Calculated properties

Ba2LaCu3O6 (space group P4/mmm, #123)
functional: DFT (r2SCAN)
net magnetic moment: 0.0 μB/atom

MnCoGa2 (space group P4/mmm, #123)
functional: DFT (r2SCAN)
colour CIELAB (L*): 73
colour CIELAB (a*): 1
colour CIELAB (b*): 0.00
colour CIELAB (C*): 1

Sr2Rh3IrGe4 (space group P-4m2, #115)
functional: DFT (r2SCAN)
electrons per atom (filled shells, Rh 4d): 8.4
band centre from the Fermi level (filled shells, Rh 4d): -3.00 eV
electrons per atom (filled shells, Ir 5d): 8.2
band centre from the Fermi level (filled shells, Ir 5d): -3.23 eV
electrons per atom (filled shells, Ge 4s): 1.5
band centre from the Fermi level (filled shells, Ge 4s): -9.22 eV

BaIn4 (space group C2/m, #12)
functional: DFT (r2SCAN)
mean Bader charge (Ba): 1.20 e
mean Bader charge (In): -0.30 e

GaBi (space group Fmmm)
functional: r2SCAN+rVV10
bulk modulus: 54 GPa

FeIr3 (space group Pm-3m, #221)
functional: DFT (r2SCAN)
remark: metallic, and in good metals electrons carry most of the heat
electronic thermal conductivity by Wiedemann Franz at 300 K (PBEsol): 37 W/(m K)
bulk over shear modulus: 1.89
longitudinal sound speed: 5.24 km/s
transverse sound speed: 2.92 km/s
mean sound speed: 3.25 km/s
Debye temperature: 404 K
minimum lattice thermal conductivity: 1.1 W/(m K)

Cd2OSe (space group Cmc2_1, #36)
functional: DFT (r2SCAN)
bulk modulus: 72 GPa

BaAg2Au (space group R-3m, #166)
functional: DFT (r2SCAN)
states at the Fermi level per eV per atom of its element (Ba 5d): 0.66
states at the Fermi level per eV per atom of its element (Ag 4d): 0.039
states at the Fermi level per eV per atom of its element (Au 5d): 0.091

CsNa2Cd2F7 (space group I4/mmm, #139)
functional: DFT (r2SCAN)
mean Bader basin volume (Cs): 32.6 Å³
mean Bader basin volume (Na): 7.9 Å³
mean Bader basin volume (Cd): 14.1 Å³
mean Bader basin volume (F): 16.0 Å³

LaMgGa2 (space group Pnma)
functional: DFT (r2SCAN)
states at the Fermi level per eV per atom of its element (La 5d): 0.80
states at the Fermi level per eV per atom of its element (La 4f): 0.075
states at the Fermi level per eV per atom of its element (Ga 4s): 0.014
states at the Fermi level per eV per atom of its element (Ga 4p): 0.36

Tl2CuCdCl6 (space group I4/m, #87)
functional: r2SCAN+rVV10
mean electron effective mass: 4.00 m_e

Ba2RhO5 (space group Pnma, #62)
functional: DFT (r2SCAN)
field gradient Vzz (Rh): -9.40 ×10²¹ V/m²
field gradient's asymmetry (Rh): 0.15